DFT results

| compound | space group | theory | remark | result |
|---|---|---|---|---|
| KNaSnF6 | Pna21 | r²SCAN | - | K 3p PDOS per atom integrated over occupied states 6.0; occupied K 3p band center relative to the valence band maximum -8.68 eV; Sn 5s PDOS per atom integrated over occupied states 0.5; occupied Sn 5s band center relative to the valence band maximum -4.75 eV; Sn 5p PDOS per atom integrated over occupied states 0.7; occupied Sn 5p band center relative to the valence band maximum -2.50 eV |
| NbSrBa2O6 | P21/c | HSE06 | - | theoretical direct band gap 0.43 eV |
| HfZrSi | Fmmm | r²SCAN | - | mean ε2 over 800–2500 nm (interband only, no Drude term) 29 |
| C12H21NO | P-1 | r2SCAN+rVV10 | - | C 2p PDOS per atom integrated over occupied states 3.0; occupied C 2p band center relative to the valence band maximum -3.99 eV; H 1s PDOS per atom integrated over occupied states 0.7; occupied H 1s band center relative to the valence band maximum -4.44 eV; O 2p PDOS per atom integrated over occupied states 4.8; occupied O 2p band center relative to the valence band maximum -2.80 eV |
| Sn2Mg4Ca | P42/mnm | r²SCAN | metallic, and in good metals electrons carry most of the heat | B/G 1.87; longitudinal elastic wave velocity (vl) 4.61 km/s; transverse acoustic velocity 2.58 km/s; vm 2.87 km/s; Debye temperature 291 K; glass limit of κ_lat 0.63 W/(m K) |
| B2 PdLi | - | r²SCAN | - | unscreened intraband plasma energy 7.21 eV; lowest plasmon energy 7.80 eV; interband transition threshold 1.09 eV; −ε1/ε2 at 633 nm 0.38; solar absorptance of an opaque sample 33 %; visible light transmittance of a 10 nm film 31 % |
| VPd2O6 | P42/mnm | r2SCAN shifted to the HSE06 gap | - | long-wavelength refractive index 3.80; electronic part of the relative permittivity (εel) 14.5; real refractive index (589 nm) 3.82; long-wavelength birefringence 0.220; Δn(589 nm) 0.459; direct-transition absorption onset at α = 1 × 10⁴ cm⁻¹ 1.42 eV |
| KZnCrF6 | P-31c | HSE06 | - | max abs(m) in Cr atomic spheres 2.44 Bohr magnetons |
| Fe3Ir | P4/mmm | r²SCAN | - | Fe 3d PDOS per atom integrated over occupied states 6.6; mean energy of the filled iron 3d states measured from the Fermi level -2.87 eV; Ir 5d PDOS per atom integrated over occupied states 8.1; mean energy of the filled iridium 5d states measured from the Fermi level -3.49 eV |
| Ca3Zn4Sn4 | Immm | r²SCAN | - | Ca 3d partial density of states at the Fermi level per eV per Ca atom 0.15; Zn 3d partial density of states at the Fermi level per eV per Zn atom 0.005; Sn 5s partial density of states at the Fermi level per eV per Sn atom 0.016; Sn 5p partial density of states at the Fermi level per eV per Sn atom 0.20 |
| GaNi6Ge | P4/mmm | r²SCAN | - | elastic stiffness C11 306 GPa; elastic stiffness C12 161 GPa; elastic stiffness C13 160 GPa; elastic stiffness C33 306 GPa; elastic stiffness C44 125 GPa; elastic stiffness C66 126 GPa |
| AlMgTlCl6 | P312 | r2SCAN+rVV10 | - | in-plane (ab) hole effective mass 1.4 m_e; mh* along c 0.46 m_e |